Simulation summary

Calculations on an Ir substitutional on Ti (Ir_Ti) in rutile TiO2 (space group No. 136) (charge +1, spin 1, about D2h symmetry, nucleus: Ir with 6 O at 1.91 to 1.97 Å, part of the defect and with the most spin) with DFT-HSE06 (remark: transition-metal guests' couplings missed their lab check; much of the isotropic part may be the PAW potential's error; the PAW potential made test molecules' isotropic parts too large; the orbital term is left out, and may be large; the isotropic part lacks core polarization; in a test radical the isotropic part was over 25% off the all-electron value) yield a principal ¹⁹³Ir hyperfine value (smallest in size) of -57.6 MHz, a principal ¹⁹³Ir hyperfine value (middle in size) of -87.9 MHz and a principal ¹⁹³Ir hyperfine value (largest in size) of -90.0 MHz.